Computed values

PBEsol+DMFT predicts that hexagonal VZrTa₄N₆ (P6̄) has a largest lasting moment of a d shell in the paramagnet of 0.099 μB, a largest instantaneous moment of a d shell of 1.680 μB and a mass enhancement of the quasiparticles of 1.056.
PBEsol+DMFT gives tetragonal AgNbHf₂ (P4/mmm) a largest lasting moment of a d shell in the paramagnet of 0.183 μB, a largest instantaneous moment of a d shell of 1.746 μB and a mass enhancement of the quasiparticles of 1.056.